HfSeHBr (R3m, no. 160), ultrathin sheet, 1L; r2SCAN+D3(BJ) (remark: doubtful); conduction band minimum below the vacuum level: 3.88 eV